Simulation summary

At the DD-r2SCAN level, a vacancy (Va_Ge) in alpha-Ge (spin state with total moment 0 μB for defect charge 0 and 1 μB for defect charge -1) (remark: the spin is unsure; the carrier changes its orbital on the way; depends on the cell's size; such barriers missed their lab check, and real ones can be far lower) shows a Marcus capture barrier (electron capture at charge 0) of 2.16 eV and a Marcus capture barrier (hole capture at charge -1) of 0.32 eV.
At the HISS level, Na on Hf's site in monoclinic HfO2 (P21/c) (net spin 0 μB at charge -1 and 1 μB at charge -2) (remark: one charge is never the lowest (negative U); the carrier changes its orbital on the way; one vibration describes it poorly; the host also self-traps holes; from an extrapolated curve; such barriers missed their lab check, and real ones can be far lower) shows a Marcus capture barrier (hole capture at charge -2) of 0.25 eV.